fluorinated rutile SnO₂(110) surface with F coverage of 9.3 nm⁻², reaction Sn(Me2amd)2* + F* + H(Me2amd)(g) → Sn(Me2amd)3* + HF(g) (Me2amd = N,N'-dimethylacetamidinate) at a top Sn atom (originally bonded to 5 O and 1 F), surface area of 1.29 nm² per cell by HSE06-D3(BJ)//r²SCAN+rVV10 (remark: not checked against measurements; a state may be metastable; crowded by its periodic images; sensitive to the slab's thickness) -> ΔE of ligand uptake 1.80 eV